DFT results

* SrNi2Si in Pmmn, (100) surface, 6.0 Å film: HSE06 theoretical Eg 0.00 eV